Simulation summary

low-density amorphous SiO2, reaction Si-O + H2O → Si-OH + H-O of one molecule with one Si-O bond, at one 1.63 Å bond picked for a low transition state and for a low product, with the attacked Si bonded to 4 O, and the leaving O to 2 Si at an angle of 160° to the bond, in the product; r2SCAN+rVV10 (remark: the glass is a bond-switching model); Si···O separation of the attacked centre and the leaving atom 3.29 Å; Si(attacked)–O(molecule) distance 1.62 Å; distance between the O of the molecule and the transferred H 1.72 Å; separation between the departing oxygen and the hydrogen being transferred 0.98 Å